TiN (100), bare, reaction [C6H6N]* + Si2Cl6 → Cl* + [C6H6N]Si(SiCl3)Cl2 at a full inhibitor layer of aniline (bound by aniline → C6H6N* + ½ H2; 4.5 per nm²), 1.78 nm² cell, gas at 10 Pa
functional: transition-state theory on r2SCAN+rVV10
remark: not checked against measurements; a higher saddle may lie on the way; its electronic state is in doubt; other bonds change too; with estimated vibrations
log10 of the reverse rate constant in s⁻¹ (400 °C): -8.4

(-111) facet of monoclinic HfO2 bearing 2.3 terminal and 6.9 bridging chlorine atoms per square nanometer, (cyclopentadienyl)tris(dimethylamido)hafnium adsorbed, 1.31 nm² cell
functional: r2SCAN+rVV10
remark: not checked against measurements; includes the strain of a crowded layer
molecular adsorption energy (negative if bound): -0.75 eV

bare Cu(111) slab, reaction [C2H3O2]* + Hf(OiPr)4 → OiPr* + [C2H3O2]Hf(OiPr)3* (Hf(OiPr)4 = tetraisopropoxohafnium) at a full inhibitor layer of acetic acid (bound by AcOH → C2H3O2* + ½ H2; 6.7 per nm²), 1.48 nm² cell
functional: optB88-vdW//r2SCAN+rVV10
remark: not checked against measurements; a product has no bond to the surface, and might desorb
reaction energy (from the separated reactants to the adsorbed products): -0.22 eV

amorphous SiO2 with 4.1 OH/nm², reaction O-H* + Ru(EtCp)2 → O-Ru(EtCp)* + EtCpH (Ru(EtCp)2 = bis(ethylcyclopentadienyl)ruthenium) at a full inhibitor layer of (tert-butyl)(dimethylamino)dimethylsilane (bound by SiMe2(tBu)(NMe2) + H* → SiC6H15* + C2H7N; 2.1 per nm²), 1.45 nm² cell
functional: HSE06-D3(BJ)//r2SCAN+rVV10
remark: not checked against measurements; one patch of a glass that a learned potential made; the slab has a lower form
reaction energy (from the separated reactants to the adsorbed products): 1.83 eV

bare W(110) slab, MoOCl4 adsorbed on a full inhibitor layer of aniline (bound by aniline → C6H6N* + ½ H2; 2.7 per nm²), less one molecule per cell,, 1.48 nm² cell, gas at 10 Pa
functional: transition-state theory on optB88-vdW//r2SCAN+rVV10
remark: not checked against measurements; with estimated vibrations
log10 of the equilibrium fractional coverage by the intact molecule, ignoring reactions (400 °C): 0.0

bare Ru(0001), reaction Ni(dmap)2 → C10H23N2NiO2* + H* (by C-H scission; Ni(dmap)2 = bis(1-dimethylamino-2-propoxo)nickel), 1.57 nm² cell, gas at 10 Pa
functional: transition-state theory on optB88-vdW//r2SCAN+rVV10
remark: r2SCAN+rVV10 missed its lab check on sticking probabilities; with estimated vibrations
log10 of the reaction probability per collision (250 °C): 0.0

bare Mo(110) slab, reaction C2F3O* + H2 → C2HF3O + H* at a full inhibitor layer of CF3COOH (bound by CF3COOH → C2OF3* + O* + ½ H2; 3.9 per nm²), 1.54 nm² cell, gas at 10 Pa
functional: transition-state theory on rev-vdW-DF2//r2SCAN+rVV10
remark: r2SCAN+rVV10 missed its lab check on layers' densities and losses; a lower path may exist; the loss may only thin the layer
log10 of the net rate per site in s⁻¹, ignoring competing reactions (150 °C): -6.5
log10 of the net rate per site in s⁻¹, ignoring competing reactions (250 °C): -3.7
log10 of the net rate per site in s⁻¹, ignoring competing reactions (350 °C): -1.8
log10 of the net rate per site in s⁻¹, ignoring competing reactions (450 °C): -0.5

amorphous Si3N4 with 4.3 NH2 and 4.3 NH per nm², carrying the product of Ru(PhEt)(Et-chd) → Ru(PhEt)* + Et-chd, H2 adsorbed, 1.16 nm² cell
functional: r2SCAN+rVV10
remark: includes a rearrangement of the surface; one patch of a glass that a learned potential made; the precursor's own reaction is doubtful; the reference surface relaxed to a lower form; the slab has a lower form
shortest distance from the molecule's H to the surface's N: 2.90 Å
net Bader charge of the adsorbed molecule: -0.01 e